DFT results

PBEsol run on chalcopyrite CdSnP2 (space group I-42d, No. 122), Se dopant on a Sn site (Se_Sn), site fraction 1/8 finished: substitution energy = 2.16 eV
PET-OMAD-S (machine-learned potential) run on Sn3Ge2Si2 (space group P1, No. 1), As dopant on a Si site (As_Si) (next to 3 Ge and 1 Si), site fraction 1/8 finished: substitution energy = 0.25 eV
r2SCAN run on TiRhCuSn (space group F-43m, No. 216), Zr dopant on a Ti site (Zr_Ti), site fraction 1/8 finished: substitution energy = -0.29 eV
r2SCAN+SOC run on Ti2ZrMoC4 (space group R3m, No. 160), Lu dopant on a Zr site (Lu_Zr), site fraction 1/4 finished: substitution energy = 0.74 eV
rev-vdW-DF2 run on BaPdN (space group P4_2/mmc, No. 131), Cl dopant on a N site (Cl_N), site fraction 1/8 (remark: doubtful: it includes the strain energy of another functional's geometry) finished: substitution energy = -0.78 eV
MACE-MPA-0 (machine-learned potential) run on MoSi2C3 (space group P63mc), N substituting for C (next to 3 Mo and 1 Si), 1 in 24 finished: substitution energy = -1.61 eV
PBEsol run on thortveitite-type In2Ge2O7 (space group C2/m, No. 12), Pt dopant on a Ge site (Pt_Ge), site fraction 1/6 (remark: doubtful) finished: substitution energy = 5.86 eV
r2SCAN run on Cu4MnTe4 (space group I-42m, No. 121), Fe dopant on a Mn site (Fe_Mn), site fraction 1/4 finished: substitution energy = 0.85 eV
PBEsol run on Sc2CS (space group P63/mmc), As substituting for S, 1 in 8 finished: substitution energy = 2.69 eV
PBEsol run on Ga3Al2PAs4 (space group P1, No. 1), S dopant on an As site (S_As) (site 4 of 4), site fraction 1/12 finished: substitution energy = 0.35 eV
rVV10 run on ZrS3 (space group P2_1/m, No. 11), Cu dopant on a S site (Cu_S) (site 1 of 3), site fraction 1/24 finished: substitution energy = 1.34 eV
HSE06 run on TiNi4Cu (space group F-43m, No. 216), Mo dopant on a Ti site (Mo_Ti), site fraction 1/4 finished: substitution energy = 2.22 eV
r2SCAN run on ZnGa2SiAs4 (space group I-42m, No. 121), Cd dopant on a Ga site (Cd_Ga), site fraction 1/10 finished: substitution energy = 1.27 eV
PET-OMat-S (machine-learned potential) run on Ca2Pt3NiGe4 (space group C222, No. 21), Sn dopant on a Ge site (Sn_Ge) (site 2 of 3), site fraction 1/12 finished: substitution energy = 0.23 eV
optPBE-vdW run on SrGa2B2O7 (space group R32, No. 155), Ge dopant on a B site (Ge_B), site fraction 1/8 (remark: doubtful: it includes the strain energy of another functional's geometry) finished: substitution energy = 3.67 eV
r2SCAN run on alpha-CuInSe2, Co dopant on an In site (Co_In), site fraction 1/10 finished: substitution energy = 1.12 eV